| formula | symmetry | method | remark | result |
|---|---|---|---|---|
| TiVO4 | Cmmm | DFT-PBEsol | - | average DOS within approximately ±0.2 eV of the Fermi level 0.464 states/eV per atom; spin polarization near the Fermi level 97.33 %; largest single-site spin moment (m_max) 0.917 Bohr magnetons |
| SrGa2H2 | P-3m1, No. 164 | optB88-vdW | doubtful: it includes the strain energy of another functional's geometry | E_form -0.47 eV/atom |
| Na3Cl2Br | P-6m2, No. 187 | SevenNet-0 (machine-learned potential) | without LO-TO splitting | highest optical phonon frequency at Γ 209 1/cm |
| ScAl3O6 | R3 | DFT-PBE | - | mean atomic volume 9.5 A^3/atom |